[ωB97X] Ti4Fe3RuAl8 (P-43m) (remark: doubtful: it includes the strain energy of another functional's geometry): enthalpy of mixing ΔH_mix from the F-43m end members TiRuAl2 and TiFeAl2 = 2.288 meV per atom